First-principles data

PBE gives Mn [Im-3m, #229] (remark: not the ground state) a D_calc of 8.356 g/cc, an average nearest-neighbor distance of 2.421 Å, a cell parameter a of 2.795 Å and an average Mn-site bond length (8 nearest neighbors) of 2.421 Å. In the lab, Mn (bcc) shows a density of 7.44 g/cm³ (293 K).